Computed values

According to a mean-field microkinetic model on r2SCAN+rVV10//rev-vdW-DF2 (worse than guessing on published processes), Mo thermal ALD on Mo(110) (precursor: Mo(C5H5)(CO)2(NO), reactant: H2O) (doses: 10 Pa for 2 s then 100 Pa for 10 s, with 5 s purges) (remark: this model missed its lab check; the model has no sink for the precursor's carbon, so any that stays limits growth; saturation is unsure, as dense layers rebuild the surface; no growth of Mo, with solid MoO2 favoured; that may be false, as this functional puts deposition too far uphill) has a net Mo growth per cycle (300 °C) of 0.00 atoms/nm² and a net Mo growth per cycle (400 °C) of 0.00 atoms/nm².